DFT results

Calculations on LiCd2InS4 (C2/m) with HSE06+D3 yield a V/N of 22.5 A^3/atom. Calculations on orthorhombic BaRh2Se4 (Pmmn) with r2SCAN+rVV10 yield a bulk elastic modulus of 62 GPa. With DFT-r2SCAN, we obtain for a monoclinic BiSc3S6(100) slab (P2_1/m) a specific surface energy of 0.57 J/m^2. Calculations on hexagonal alumina (P6_3/mmc) with DFT-r2SCAN yield a shear modulus μ of 125 GPa and a Young's modulus of 319 GPa. Experiment gives Al2O3 (R-3c) a Young's modulus of 380 GPa (FP fiber). Experiment gives Al2O3 (phase not stated) a shear modulus of 159 GPa (ceramic, 99.9 wt% alumina). Calculations on monoclinic Cs7Ca2H11 (C2/m) with r2SCAN+rVV10 yield a formation energy from the elements of -0.39 eV atom⁻¹. With DFT-PBEsol, we obtain for RhPd2Al2Bi (P4/nmm) a theoretical density of 9.52 g/cm^3, an E_compound − E_competing phases of 56 meV atom⁻¹ and an electronic density of states at the Fermi level N(EF) of 0.25 per eV per atom. With DFT-r2SCAN, we obtain for TiTc (Pm-3m) a shear modulus μ of 73 GPa and a Young's modulus of 196 GPa. Calculations on trigonal Li2(NH3)Te (P3m1) with vdW-DF3-opt2 yield a formation energy from the elements of -0.62 eV atom⁻¹. Calculations on an orthorhombic Zr2Si3(110) slab (Pmmn) with DFT-PBEsol yield a specific surface energy of 1.80 J/m^2. With r2SCAN (on a learned potential's structures, which DFT didn't relax again where its forces were small, with any size correction from that potential's own relaxations), we obtain for CoRhGa2 (Fm-3m) (ion: H, by: interstitial, directions: 1) a diffusion barrier of interstitial hydrogen along the most favourable path of 0.36 eV. With r2SCANh, we obtain for triclinic Zn15Sn16GeAs8P24 (P1) a magnetic moment of 0.00 Bohr magnetons per atom. With DFT-r2SCAN, we obtain for tetragonal NiGe2O6 (P4_2/mnm) a bulk elastic modulus of 251 GPa.